Q: What does HSE03 give for Zr3Pd5AuAl3 (space group Imm2, no. 44) (remark: doubtful: the cell and its end members may not have kept one structure)?
A: The formation energy referenced to the Fm-3m phases of ZrAu2Al and ZrPd2Al is -1.991 meV per atom.

Q: What does r2SCAN+SOC give for Zr3PdAu5Al3 (space group Imm2) (remark: doubtful: it includes the strain energy of another functional's geometry)?
A: The formation energy referenced to the Fm-3m phases of ZrAu2Al and ZrPd2Al is -15.38 meV per atom.